Simulation summary

We ran DFT (r2SCAN) on orthorhombic vanadium boride (V$_{5}$B$_{6}$) (Cmmm) and found that its min. plasma freq. over all directions is 4.00 eV, its maximum directional plasma frequency ω$_{p}$,max is 4.24 eV, its ħω_p,a is 4.00 eV, its plasma frequency ω$_{p}$ along b is 4.10 eV, its c-axis plasma energy ħω_p is 4.24 eV and its Fermi velocity (RMS average) is 3.95 10⁵ m/s. When orthorhombic Rh$_{2}$Pd$_{5}$Au$_{6}$Hg$_{2}$Cd$_{12}$ (Cmmm) is calculated with DFT (r2SCAN), the min. plasma freq. over all directions is 5.78 eV, the maximum directional plasma frequency ω$_{p}$,max is 6.30 eV, the Fermi velocity (RMS average) is 9.00 10⁵ m/s, the resistivity scaling figure of merit ρ$_{0}$ × λ is 12.7 10⁻¹⁶ Ω m², the minimum ρλ over the transport axes is 10.8 10⁻¹⁶ Ω m² and the worst-axis ρλ product is 17.4 10⁻¹⁶ Ω m².